Simulation summary

Calculations on a C atom (bonded to 3 H and C; one of 6 alike) of intact adsorbed In(acac)3 on hydroxylated alpha-phase Al₂O₃ (0001) with 15.3 × 10¹⁴ bridging OH groups per cm² (adsorbed at an areal density of 0.73/nm²) with PBEsol ΔSCF on r²SCAN+rVV10 geometries (remark: its lab check passed, but had no case like this) yield a C 1s core-level binding energy (CLBE, from the surface's pre-adsorption vacuum level, aligned to one measured peak) of 289.53 eV. With HSE, we obtain for a Si vacancy near the interface of HfO2 on Si(001) (0.3 Å into the Si from interface 2, the lower (001) face of Si against HfO2, at a site bonded to 2 O + 2 Si) (remark: one site in one model; one charge is only metastable; the defect moves or rebonds away from this site; includes a wider rearrangement of the stack; this method missed its lab check; includes rebonding) a configuration-coordinate difference ΔQ between the +1 and 0 charge states of 23.5 amu^½ Å. Calculations on a freestanding (001)-oriented monoclinic HfO₂ (P21/c) thin film with a thickness of 6 cation layers (2×1, no adsorbates, 1 Ca_Hf + 1 V_O / 53 Å², dopants in the outermost cation layer) with PBEsol on r²SCAN+rVV10 geometries (remark: not checked against measurements) yield a Ca solution energy with rock-salt CaO as the Ca source and monoclinic HfO₂ as the sink of -0.955 eV per Ca and a change in vacuum-level offset upon doping (face nearer the dopants minus far face) of -0.89 eV. Calculations on cation-codoped polar orthorhombic HfO₂ containing Y (6.25% of cation sites) and Nb (6.25% of cation sites) (epitaxial constraint: polar phase (001), biaxial strain 0%, orientation of lowest energy for this phase, 1 SQS, Hf₂₈Y₂Nb₂O₆₄) with GGA-PBEsol (remark: not checked against measurements) yield a relative energy with respect to the ferroelectric Pca2_1 film of 0.0 meV per formula unit.